{"formula": "orthorhombic K₂SrO₂", "sg": "Pbcn, #60", "xc": "HSE06", "computed Eg^dir [eV]": 3.14, "computed band-gap energy (incl. SOC) [eV]": 3.14, "ρ_calc [g/cm³]": 2.99}
{"formula": "monoclinic YZrNbO₆", "sg": "P2/c, #13", "xc": "r²SCAN", "computed Eg^dir [eV]": 4.24}
{"formula": "Hf2Ta4Rh7Sb6As", "sg": "P1", "xc": "r²SCAN", "computed Eg^dir [eV]": 1.50}
{"formula": "monoclinic Cs₃Li₂GeAsP₂", "sg": "C2/m, #12", "xc": "HSE06", "computed Eg^dir [eV]": 1.74, "computed band-gap energy (incl. SOC) [eV]": 1.69}
{"formula": "monoclinic TiSi₂O₆", "sg": "C2/c, #15", "xc": "HSE06", "computed Eg^dir [eV]": 5.25}
{"formula": "tetragonal NiTiF₈", "sg": "P-42₁m, #113", "xc": "HSE06", "computed Eg^dir [eV]": 3.42}
{"formula": "orthorhombic magnesium heptaboride", "sg": "Imma, #74", "xc": "HSE06", "computed Eg^dir [eV]": 2.47}
{"formula": "triclinic Na₈Li₂H(CH₃)(CN₂)₄", "sg": "P-1, #2", "xc": "HSE06", "computed Eg^dir [eV]": 4.96}
{"formula": "Nd7VO4Se8", "sg": "Pbam", "xc": "HSE06", "remark": "4f levels left out", "computed Eg^dir [eV]": 2.31}
{"formula": "orthorhombic CuBSe₂", "sg": "Pna2₁, #33", "xc": "HSE06+D3", "computed Eg^dir [eV]": 2.90, "computed band-gap energy (incl. SOC) [eV]": 2.62, "ρ_calc [g/cm³]": 5.89, "ΔE vs. competing phases [meV per atom]": -32}
{"formula": "OsSi2P4", "sg": "Pc", "xc": "r²SCAN", "computed Eg^dir [eV]": 1.40}
{"formula": "tetragonal MgBeF₄", "sg": "I4₁/a, #88", "xc": "HSE06", "computed Eg^dir [eV]": 10.15}
{"formula": "Cu2GeO3", "sg": "Cc", "xc": "HSE06", "computed Eg^dir [eV]": 1.70}
{"formula": "Ba3AlHO4", "sg": "Pnma", "xc": "HSE06", "computed Eg^dir [eV]": 5.30}
{"formula": "orthorhombic magnesium silicon phosphide", "sg": "Pna2₁, #33", "xc": "HSE06", "computed Eg^dir [eV]": 2.68, "experimental value": "MgSiP2 (chalcopyrite, I-42d): band gap 2.03 eV"}
{"formula": "triclinic KGeTaO₅", "sg": "P-1, #2", "xc": "HSE06", "computed Eg^dir [eV]": 5.17}